Calculated properties

- TaNb$_3$P$_4$ [C2]: DFT-r2SCAN enthalpy of mixing ΔH$_{mix}$ from the I41md end members NbP and TaP -1.305 meV/atom
- TaNbP$_2$ [Pc]: DFT-PBEsol (remark: doubtful: it includes the strain energy of another functional's geometry) enthalpy of mixing ΔH$_{mix}$ from the I41md end members NbP and TaP -1.551 meV/atom
- Ta$_3$NbP$_4$ [C2]: DFT (LDA) (remark: doubtful: it includes the strain energy of another functional's geometry) enthalpy of mixing ΔH$_{mix}$ from the I41md end members NbP and TaP -1.239 meV/atom